| crystal | space group | system | functional | result |
|---|---|---|---|---|
| CrSTe | P3m1 | - | r²SCAN+rVV10 | rms displacement along one axis at 0 K (Cr) 0.046 Å; rms displacement along one axis at 0 K (Te) 0.040 Å; rms displacement along one axis at 0 K (S) 0.051 Å |
| CaGaIrSn | C2/m | - | r2SCAN | quadrupole coupling size (Ir) 159 MHz; highest NQR line (Ir) 86.0 MHz |
| AuZn4Ga | Imma | - | r2SCAN | field gradient Vzz (Au) -20.5 ×10²¹ V/m²; field gradient's asymmetry (Au) 0.03; quadrupole coupling size (Au) 272 MHz; highest NQR line (Au) 136 MHz |
| BeTe | F-43m | Mn on Be's site, in the growth that favours it most | r²SCAN with HSE06 band edges | formation energy with Fermi level in mid gap 0.60 eV |
| Hf4N4V | I4/m | - | r2SCAN | elastic constant (C12) 105 GPa |
| NiPt3 | Pmmm | - | r2SCAN | field gradient's asymmetry (Ni) 0.15 |
| F6Os | Pnma | - | r²SCAN+rVV10 | sizes of spin moments (with spin-orbit coupling, Os) 0.84 μB |
| Pd6PtGe2 | R-3m | - | r2SCAN | field gradient Vzz (Pt) 11.0 ×10²¹ V/m²; field gradient's asymmetry (Pt) 0.00 |